First-principles data

A surface Hf atom (bonded to 6 O, and to C of the adsorbate; 1.9 Å below the adsorbate-free surface's top heavy atom) beside intact adsorbed GaEt3 on monoclinic HfO<sub>2</sub>(-111) hydroxylated to 2.3 bridged and 2.3 terminal OH groups/nm² (coverage 0.76 per nm²) was studied in HSE06 ΔSCF on r2SCAN+rVV10 geometries (remark: its lab check passed, but had no case like this; less sure for a transition metal in a compound), where its binding energy offset of the hafnium 4f7/2 photoemission peak from the substrate's own peak equals 0.17 eV.

An Ir atom (bonded to 6 C, and to 3 Ir of the surface) of intact adsorbed (1,3-cyclohexadiene)(methylcyclopentadienyl)iridium on bare (111)-oriented iridium surface (coverage 0.98 per nm²) was studied in RPBE ΔSCF on r2SCAN+rVV10 geometries (remark: not checked against measurements; partly dissociated, with a bond stretched by over 18%; less sure for a transition metal in a compound), where its core-level Ir 4f7/2 binding-energy shift (relative to Ir bonded to 9 C in gaseous Ir(MeCp)(chd), after adding the adsorbate-free surface's work function) equals 0.03 eV.

Ru(CH3NC(CH3)NCH2)(Me-amd)(CO)2 adsorbed on Ru(10-15) (Me-amd: N,N'-dimethylacetamidinate) was studied in rev-vdW-DF2 (remark: some starts fell apart, so it may be short-lived), where its r<sub>max</sub>(Ru–N), adsorbate-internal bonds equals 2.22 Å, its r<sub>max</sub>(Ru–C), adsorbate-internal bonds equals 2.04 Å and its r<sub>max</sub>(C–O), adsorbate-internal bonds equals 1.26 Å.

Within GGA-PBEsol, N at the Cu Σ3 (112)[1-10] symmetric tilt GB (fcc) (one solute atom per 0.63 nm²) (remark: the same calculation in r2SCAN missed its lab check) is found to have a min E<sub>seg</sub> vs. interstitial solute in bulk Cu (E<sub>seg</sub> < 0: segregation favored) of -0.37 eV.

a single gas-phase pair of neutral Sb and Pb atoms (lowest electronic state found, relative to the separate atoms) was studied in scalar-relativistic PBE0 (remark: not checked against measurements), where its potential energy of interaction with the atoms 0.4 Å apart equals 8986.9 eV, its potential energy of interaction with the atoms 0.45 Å apart equals 6312.7 eV, its potential energy of interaction with the atoms 0.5 Å apart equals 4593.5 eV, its potential energy of interaction with the atoms 0.6 Å apart equals 2593.4 eV, its potential energy of interaction with the atoms 0.7 Å apart equals 1510.5 eV and its potential energy of interaction with the atoms 0.8 Å apart equals 915.3 eV.

An In atom (neighbours O at 2.11, 2.13, 2.14, 2.22 and 2.27 Å; H at 1.98 Å; nearest metal Zn at 3.15 Å; 1.98 Å from the defect) at interstitial H (charge 0; as H on metal; nearest metals Zn at 1.7 Å, In at 2.0 Å, Zn at 2.7 Å, In at 2.8 Å and Zn at 3.2 Å) in a-In–Ga–Zn–O with cation ratio In:Ga:Zn = 1:1:4 was studied in LAK on r2SCAN geometries (remark: a learned potential made the glass; the structure isn't a minimum in HSE06; the isotropic part lacks core polarization; this form is never the stable one in HSE06), where its isotropic hyperfine interaction with the indium-115 nucleus equals -195 MHz, its smallest-magnitude principal value of the ¹¹⁵In hyperfine tensor equals -177 MHz, its second-strongest principal hyperfine coupling to the indium-115 nucleus equals -203 MHz and its principal value of A(¹¹⁵In) with the largest magnitude equals -204 MHz.

An Ir-on-Ti substitution in anatase (titania) (with the pure elements as reservoirs) was studied in HSE (remark: a hybrid suits this metal reservoir poorly; not checked against measurements), where its formation energy E<sub>f</sub> of the defect with charge 0 for a Fermi level at the top of the valence band equals 8.61 eV and its formation energy E<sub>f</sub> of the defect with charge -1 for a Fermi level at the top of the valence band equals 11.39 eV.

Within rev-vdW-DF2, loss of one H atom from adsorbed CH<sub>2</sub>CCH to the surface, forming CHCCH* and H*, on Si-terminated TaSi<sub>2</sub>(10-12) (remark: not checked against measurements; the surface itself rearranges) is found to have an energy change of the surface reaction, each species adsorbed on its own of -0.12 eV.